Simulation summary

Task: estimate the LAK on r²SCAN geometries result for heavily Te-doped Si₃Ge (P-4m2) with 0.521% substitution on the Si sublattice (1.9×10²⁰ cm⁻³) (ordered alloy, neutral dopants (periodic supercell), site neighbored by 2 Si and 2 Ge, pristine r2SCAN lattice, site symmetry mm2, spin-orbit coupling excluded) (remark: not checked against measurements; another form is close in energy, and other methods may prefer it).
Answer: Te contribution to the conduction band minimum 2.1 % and energy of the minority-spin conduction band edge relative to the majority-spin edge 0.007 eV